FeCo<sub>2</sub>Pt<sub>5</sub>Ni<sub>2</sub> in P2/m, (110) surface plane, t<sub>film</sub> = 4.6 Å | EAM (force field) | surface energy: 2.72 J m⁻²
MgGa in P-6m2, (11-20) surface plane, t<sub>film</sub> = 9.5 Å | HSE12 (remark: doubtful: it includes the strain energy of another functional's geometry) | surface energy: 0.70 J m⁻²
Sr<sub>2</sub>Pt<sub>2</sub>In in C2/c, (100) surface plane, t<sub>film</sub> = 14.9 Å | r2SCAN+D3(BJ)-ATM (remark: doubtful: it includes the strain energy of another functional's geometry) | surface energy: 1.01 J m⁻²
VCo4Al5 in P4/mmm, (110) surface, 7.9 Å film | SevenNet-0 (machine-learned potential) | surface energy: 2.04 J m⁻²
PdZnIn<sub>4</sub> in P4/mmm, (101) surface plane, t<sub>film</sub> = 3.7 Å | DFT-HSE06 (remark: doubtful: it includes the strain energy of another functional's geometry) | surface energy: 0.62 J m⁻²
ordered In<sub>0.5</sub>Al<sub>0.5</sub>Sb in Cm, (010) surface plane, t<sub>film</sub> = 5.6 Å | MACE-MPA-0 (machine-learned potential) | surface energy: 0.13 J m⁻²
Li<sub>2</sub>TeF<sub>6</sub> in P-31m, (10-10) surface plane, t<sub>film</sub> = 13.1 Å | DFT-HSE06 (remark: doubtful: it includes the strain energy of another functional's geometry) | surface energy: 0.24 J m⁻²
LuAgTe<sub>2</sub> in P-3m1, (10-10) surface plane, t<sub>film</sub> = 11.1 Å | DFT-HSE06 | surface energy: 0.47 J m⁻²
V<sub>4</sub>Mo<sub>5</sub> in C2/m, (110) surface plane, t<sub>film</sub> = 14.9 Å | vdW-DF2 (remark: doubtful: it includes the strain energy of another functional's geometry) | surface energy: 2.48 J m⁻²
ordered Cd<sub>0.5</sub>Hg<sub>0.5</sub>S in R3m, (11-20) surface plane, t<sub>film</sub> = 6.2 Å | SCAN (remark: doubtful: it includes the strain energy of another functional's geometry) | surface energy: 0.38 J m⁻²
BaAl2Sn2 in P4/nmm, (100) surface, 7.6 Å film | PET-OMAD-S (machine-learned potential) | surface energy: 0.49 J m⁻²
V<sub>5</sub>Cr in Cmmm, (100) surface plane, t<sub>film</sub> = 4.1 Å | DFT-r2SCAN | surface energy: 2.74 J m⁻²
Au2GaSb in I-42d, (110) surface, 11.2 Å film | DFT-HSE06 (remark: doubtful: it includes the strain energy of another functional's geometry) | surface energy: 0.40 J m⁻²
Ti2Ni2Sn in P42/mnm, (100) surface, 10.1 Å film | DFT-HSE06 (remark: doubtful: it includes the strain energy of another functional's geometry) | surface energy: 2.08 J m⁻²
MnNiCu2 in I-4m2, (100) surface, 3.6 Å film | DFT-HSE06 (remark: doubtful: it includes the strain energy of another functional's geometry) | surface energy: 1.50 J m⁻²
V5GaGe2 in I4/mcm, (101) surface, 10.6 Å film | DFT-PBEsol | surface energy: 2.26 J m⁻²
Pb<sub>4</sub>O<sub>2</sub>SBr<sub>2</sub> in C2/m, (010) surface plane, t<sub>film</sub> = 4.1 Å | SevenNet-0 (machine-learned potential) | surface energy: 0.19 J m⁻²
MgHgZnTe<sub>3</sub> in Cm, (010) surface plane, t<sub>film</sub> = 6.7 Å | PBEsol+D3 (remark: doubtful: it includes the strain energy of another functional's geometry) | surface energy: 0.48 J m⁻²
Sr2CdSb2 in Cmc21, (100) surface, 4.7 Å film | DFT-HSE06 | surface energy: 0.66 J m⁻²
MnCo<sub>4</sub>Pd in P2/m, (110) surface plane, t<sub>film</sub> = 4.4 Å | DFT-PBEsol | surface energy: 2.41 J m⁻²
Mg2IrSi2 in P4/mbm, (100) surface, 6.2 Å film | DFT-HSE06 (remark: doubtful: it includes the strain energy of another functional's geometry) | surface energy: 1.61 J m⁻²
CaAu<sub>2</sub>AgAl<sub>2</sub> in P-3m1, (11-20) surface plane, t<sub>film</sub> = 11.1 Å | MACE-MPA-0 (machine-learned potential) | surface energy: 0.88 J m⁻²
V<sub>2</sub>AgO<sub>6</sub> in P-1, (100) surface plane, t<sub>film</sub> = 13.8 Å | DFT-PBEsol | surface energy: 0.41 J m⁻²
NaLiBe2As2 in P-3m1, (11-20) surface, 9.5 Å film | sX-LDA (remark: doubtful: it includes the strain energy of another functional's geometry) | surface energy: 0.73 J m⁻²
IrNi<sub>2</sub> in I4/mmm, (001) surface plane, t<sub>film</sub> = 15.4 Å | DFT-r2SCAN | surface energy: 2.38 J m⁻²
SrMg2PtSi in I4mm, (100) surface, 11.0 Å film | DFT-PBEsol | surface energy: 1.11 J m⁻²
Ti<sub>3</sub>Mo<sub>2</sub>Pt in Cmmm, (010) surface plane, t<sub>film</sub> = 19.9 Å | r2SCAN+SOC (remark: doubtful: it includes the strain energy of another functional's geometry) | surface energy: 2.27 J m⁻²
ordered Hg<sub>0.4</sub>Zn<sub>0.6</sub>Se in Imm2, (100) surface plane, t<sub>film</sub> = 6.2 Å | DFT (LDA) (remark: doubtful: it includes the strain energy of another functional's geometry) | surface energy: 0.43 J m⁻²
YIr<sub>2</sub>P<sub>2</sub> in P4/nmm, (100) surface plane, t<sub>film</sub> = 8.2 Å | r2SCAN+D3(BJ)-ATM | surface energy: 1.52 J m⁻²
Li2O in P42/mnm, (101) surface, 10.0 Å film | DFT (LDA) (remark: doubtful: it includes the strain energy of another functional's geometry) | surface energy: 0.97 J m⁻²
Sr<sub>2</sub>CdPAs in Cmc2<sub>1</sub>, (110) surface plane, t<sub>film</sub> = 12.6 Å | DFT-r2SCAN | surface energy: 0.95 J m⁻²
AgCu<sub>8</sub> in R-3, (0001) surface plane, t<sub>film</sub> = 12.5 Å | r2SCAN+D4 | surface energy: 1.92 J m⁻²